Computed values

Formula  Space group  System  Theory  Remark  Result
Mo3Al2C  P4132  -  OFR2  doubtful: it includes the strain energy of another functional's geometry  formation energy -0.22 eV/atom
CdCoC2O6  R-3  neutral Cd-on-Co antisite, 40-atom cell  HSE06 hybrid DFT  doubtful  calculated widest gap near the Fermi level 4.392 eV
Al1 Rb1 S2  Ama2  I atom occupying a S lattice site (5-fold site), 1 in every 16 substituted  PBEsol+D3(BJ)  -  net spin moment of the cell 1 μB; largest spin moment on one atom 0.233 μB
Ba4 Ga1 O8 Ta1  Cmmm  As atom occupying an O lattice site (next to 1 Ga and 1 Ta), 1 in every 24 substituted  HSE06 hybrid DFT  doubtful: the cell isn't fully relaxed  calculated widest gap near the Fermi level 1.822 eV; calculated gap between filled and empty levels 1.553 eV; net spin moment of the cell 1 μB; largest spin moment on one atom 0.379 μB
Mo1 S1 Se3 W1  P-6m2  Nb atom occupying a Mo lattice site, 1 in every 6 substituted  r²SCAN+rVV10  -  lattice constant a 3.281 Å; lattice constant c 25.81 Å; mean distance from the doped site to its 6 nearest neighbours 2.558 Å; change in volume per atom 0.323 %
Ag2 Ru1 V1  P4/nmm  neutral antisite Ru on the Ag sublattice (next to 8 Ag and 4 Ru), supercell size: 32 atoms  DFT (PBEsol)  -  density of states within about 0.4 eV of the Fermi level 0.581 states/eV per atom
In2AlSb3  Pmmn  -  PET-MAD-S 1.6 (machine-learned potential)  -  volume 26.7 Å³/atom
Ir2 P2 Y1  P4/nmm  (100) face, 4.1 Å thin film  r²SCAN+D3(BJ)-ATM  -  surface energy 1.64 J/m2
ordered Mg0.25Zn0.75Se  P-43m  -  HISS  -  calculated widest gap near the Fermi level 3.078 eV; calculated gap between filled and empty levels 3.078 eV
Ga3 Pd1 Sc2  P63/mmc  (10-10) face, 9.1 Å thin film  SOGGA  -  work function 3.43 eV
Cu1 Pd8  I4/mmm  (110) face, 17.3 Å thin film  r²SCAN+SOC  -  work function 5.06 eV
Al3 Pd1 Sr1  -  thin film exposing the (100) face, thickness ~13 Å, Sn replacing the outermost Al atoms  HSE06 hybrid DFT  -  calculated band gap 0.00 eV
Ta2NiAl3  P63/mmc  (10-10) surface, 4.4 Å film  r2SCAN meta-GGA  -  density of states within about 0.2 eV of the Fermi level 0.762 states/eV per atom
C2 N3 Nb4 W1  P3m1  F atom occupying a C lattice site (site 1 of 2), 1 in every 8 substituted  rev-vdW-DF2  -  density of states within about 0.4 eV of the Fermi level 0.270 states/eV per atom
SrCaZn2Sn2  P3m1  (11-20) surface, 9.3 Å film  PET-OMAD-S (machine-learned potential)  -  surface energy 0.83 J/m2
Fe1 Ni1 Pt2  I-4m2  (100) face, 3.7 Å thin film  r²SCAN+rVV10  -  calculated band gap 0.00 eV
Zr4Ga2BC  P2/m  -  DFT-LDA  doubtful: it includes the strain energy of another functional's geometry  energy of mixing from Zr2GaC and Zr2GaB in the R-3m structure 4.606 meV/atom
Al3 Co2 Ni2 Pt1  Cmmm  -  HSE06 hybrid DFT  -  density of states within about 0.4 eV of the Fermi level 0.379 states/eV per atom
Ag1 Au1 Zr2  I4/mmm  (100) face, 6.3 Å thin film  HSE06 hybrid DFT  doubtful: it includes the strain energy of another functional's geometry  surface energy 1.46 J/m2
V2P (divanadium phosphide)  Pnma  -  r²SCAN-L  -  density of states within about 0.4 eV of the Fermi level 0.806 states/eV per atom
Cd2 Hg4 Se9 Te3 Zn6  Fmm2  -  Stillinger-Weber (force field)  -  transverse speed of sound in a polycrystal 1.985 km/s; elastic Debye temperature 221.2 K
Ca1 Ga2 Pt1  Cmcm  -  DFT (PBEsol)  -  lowest optical phonon at the zone centre (negative if imaginary) 78.92 cm⁻¹
Hf5 Ru1 S1 Zr1  P1  -  HSE06 hybrid DFT  -  density of states within about 0.4 eV of the Fermi level 0.442 states/eV per atom
Bi1 In2 Pd4 Sb1 Zr4  I-4  -  PET-OMAD-S (machine-learned potential)  -  formation energy -0.68 eV/atom
Na2ScO6I  R-3  -  MACE-MPA-0 (machine-learned potential)  -  bulk modulus 100 GPa
perovskite LuGaO3  -  (100) face, 5.5 Å thin film  HISS  -  electron affinity 2.58 eV
BaMgAg2V2O8  P-3  -  DFT (PBEsol)  -  shear modulus (Hill average) 33.38 GPa; Young's modulus (Hill average) 89.37 GPa; elastic constant C11 158.5 GPa; elastic constant C12 89.46 GPa
BaMn3As3  P63/m  (10-10) surface, 15.0 Å film  HSE06 hybrid DFT  doubtful: the result may owe much to the strain of another method's geometry  net magnetic moment 1.50 μB/atom
Zr2RuGe2  P4/mbm  neutral Ge vacancy, 30-atom cell, from the pure elements  r²SCAN+rVV10+SOC  doubtful: it includes the strain energy of another functional's geometry  formation energy 3.51 eV
Ca1 Rh1 Zn1  Pnma  (010) face, 13.1 Å thin film  r2SCAN meta-GGA  -  mean distance to the nearest neighbour 2.639 Å; distance between the film's outermost nuclei 11.13 Å; shortest distance between two atoms 2.429 Å
Co1 Ge2 Ni1 Ti2  Pmc21  -  r²SCAN+rVV10  -  density of states within about 0.4 eV of the Fermi level 0.675 states/eV per atom
Bi1 In3 Se6  P21/m  (010) face, 6.2 Å thin film  DFT-LDA  -  ionization energy 5.38 eV